ScLaTe$_3$ (Pnma) was studied in r²SCAN, where its G equals 24 GPa and its Young's modulus equals 61 GPa.
GaDyO$_3$ (R3m) was studied in r²SCAN, where its G equals 71 GPa and its Young's modulus equals 188 GPa.
palmierite-type V$_2$Ba$_3$O$_8$ was studied in r2SCAN+U, where its G equals 35 GPa and its Young's modulus equals 92 GPa.
CdZn3Sb8O16 (C2) was studied in r2SCAN+rVV10, where its G equals 16 GPa and its Young's modulus equals 42 GPa.
Po$_2$Te (C2) was studied in r²SCAN, where its G equals 14 GPa and its Young's modulus equals 35 GPa.
Hf$_6$Sc$_8$ZnN$_{15}$ (R3m) was studied in r²SCAN, where its G equals 157 GPa and its Young's modulus equals 382 GPa.
Cd$_4$SbP$_3$ (Pc) was studied in r2SCAN+rVV10, where its G equals 28 GPa and its Young's modulus equals 72 GPa.
TiO2 (Pbcn) was studied in r²SCAN, where its G equals 108 GPa and its Young's modulus equals 279 GPa. In the lab, TiO2 (phase not stated) shows a shear modulus of 115 GPa and a Young's modulus of 282 GPa.
GaN (P6$_3$cm) was studied in r²SCAN, where its G equals 51 GPa and its Young's modulus equals 123 GPa. As measured, GaN (P63mc) has a Young's modulus of 294 GPa. As measured, GaN (hexagonal, P63mc) has a shear modulus of 121 GPa (Voigt average of measured single-crystal stiffnesses).
Be$_2$CuBS$_4$ (Pmn2$_1$) was studied in r²SCAN, where its G equals 69 GPa and its Young's modulus equals 171 GPa.
Within r2SCAN+U, Na2PbNiO4 (P2/m) is found to have a G of 64 GPa and a Young's modulus of 158 GPa.
In$_5$Pt$_3$Cs$_3$ (P$\bar{6}$m2) was studied in r²SCAN, where its G equals 8 GPa and its Young's modulus equals 19 GPa.
Within r²SCAN, NiLiF$_3$ (R$\bar{3}$c) is found to have a G of 39 GPa and a Young's modulus of 102 GPa.
WTaB$_2$ (Imma) was studied in r²SCAN, where its G equals 217 GPa and its Young's modulus equals 534 GPa.
VAlMgO$_4$ (Imma) was studied in r2SCAN+U, where its G equals 84 GPa and its Young's modulus equals 218 GPa.
Sc$_2$SrSe$_4$ (Pnma) was studied in r2SCAN+rVV10, where its G equals 37 GPa and its Young's modulus equals 93 GPa.